Calculated properties

formula & space group & case & theory & remark & result \\
\hline
Sc3CP & Cmcm & - & DFT (r2SCAN) & - & lattice constant a 3.522 Å; lattice constant b 11.07 Å; lattice constant c 8.531 Å; density 3.551 g/cm³; mean distance to the nearest neighbour 2.363 Å \\
MoHfCa2O6 & Fm-3m & - & SevenNet-0 (machine-learned potential) & - & volume 13.5 Å³/atom \\
ZrCu2Sr2Se5 & C2/m & +3% uniaxial strain along [010] & SevenNet-l3i5 (machine-learned potential) & - & energy relative to the unstrained cell 5.265 meV/atom; uniaxial stress, positive in tension 2.356 GPa \\
HfIn2Br2I4 & C2/m & +3% biaxial strain in the (100) plane, other dimensions held & hybrid DFT (HSE06) & - & theoretical smallest direct gap 2.989 eV; energy relative to the unstrained cell 3.702 meV/atom; mean in-plane stress, positive in tension 0.428 GPa \\
Sc2Ca3O6 & I4/mmm & - & DFT-PBEsol & - & volume 13.6 Å³/atom \\
BiMnRbCl6 & P312 & on the lattice of CsMnBiCl6 & TASK & - & net moment 0.56 μB/atom \\
Ga2AlIn3N3Sb3 & P31m & - & DFT-PBEsol & - & lowest optical phonon at the zone centre (negative if imaginary) 53.89 cm⁻¹ \\
Sc2SO5 & P1 & at 5 GPa & HSE06+BSE & - & binding energy of the lowest direct exciton 0.947 eV; energy of the lowest bright exciton 4.457 eV; refractive index at 589 nm with excitons 2.031 \\
FeY2C & Immm & spins ferromagnetic & r2SCAN+SOC & - & net moment 0.38 μB/atom \\
Al2Mn3Ge & Cmmm & - & hybrid DFT (HSE06) & - & theoretical band gap 0.00 eV \\
AuIrMnV & Pmmm & - & DFT-PBEsol & doubtful & density 14.74 g/cm³; mean distance to the nearest neighbour 2.674 Å; lattice constant a 3.766 Å; lattice constant b 3.797 Å; lattice constant c 3.900 Å; mean distance from the Au site to its 12 nearest neighbours 2.702 Å \\
Co2Y2Mg3 & C2/m & +4.5% biaxial strain in the (010) plane & mBEEF & - & density of states within about 0.2 eV of the Fermi level 0.746 states/eV per atom \\